First-principles data

crystal	symmetry	functional	imaginary part of the interband dielectric function at 0.5 eV	imaginary part of the interband dielectric function at 0.75 eV	imaginary part of the interband dielectric function at 1 eV	imaginary part of the interband dielectric function at 1.25 eV	imaginary part of the interband dielectric function at 1.5 eV	imaginary part of the interband dielectric function at 2 eV
Sc₈As₃SeS₄	R3̄m, no. 166	r2SCAN meta-GGA	31	9.9	4.6	2.8	2.7	4.2